Computed values

When Rb2Na2Pb4SbAs3 [Cm] is calculated with r2SCAN-L (remark: doubtful: it includes the strain energy of another functional's geometry), the E_form is -0.39 eV per atom. When a substitutional O impurity at the F site (O(F)) in Sr2CN2F2 [P-3m1] (sublattice concentration 1/8) is calculated with DFT (PBEsol), the theoretical widest band gap in the vicinity of the Fermi level is 3.673 eV and the theoretical occupied-unoccupied gap is 0.000 eV. We ran DFT (PBEsol) on Nb2ZnAl3 [P63/mmc] and found that its frequency of the lowest Γ-point optical mode (negative values denote imaginary frequencies) is 104.3 cm-1. We ran DFT (PBEsol) on Ge substituting for Ga in a sheet of GaSF (1 in 12) and found that its electron affinity χ is 5.84 eV. When the (110) surface of CsK2Sb [Fm-3m] (12.1 Å film) is calculated with HSE06 hybrid DFT, the mean nearest-neighbor separation is 3.643 Å, the film thickness (nucleus to nucleus) is 9.674 Å and the shortest interatomic distance d_min is 3.559 Å. We ran HISS on the (11-20) facet of Co2PdNi [P-6m2] (5.1 Å thick film) (remark: doubtful: the cells may be in different spin or electronic states, so their differences needn't come from the stated change) and found that its vacuum work function is 4.36 eV. We ran r2SCAN meta-GGA on Pd4Ag [Immm] and found that its average volume per atom is 15.4 Å³/atom. When BaAuSn [P-6m2] is calculated with DFT (PBEsol), the E_form is -0.71 eV per atom. We ran r2SCAN meta-GGA on the (10-10) surface of HfMoSi [P-62m] (18.2 Å film) and found that its mean nearest-neighbor separation is 2.594 Å, its film thickness (nucleus to nucleus) is 16.70 Å and its shortest interatomic distance d_min is 2.482 Å. When Pt2Pd8Bi [C2/m] is calculated with DFT (PBEsol), the bulk modulus is 198 GPa. We ran PET-OMat-S (machine-learned potential) on Au2SnSb2 [R-3m] and found that its frequency of the lowest Γ-point optical mode (negative values denote imaginary frequencies) is 57.93 cm-1. When Pd4BiAs3 [Imm2] is calculated with PET-MAD-S 1.6 (machine-learned potential), the frequency of the lowest Γ-point optical mode (negative values denote imaginary frequencies) is 57.94 cm-1.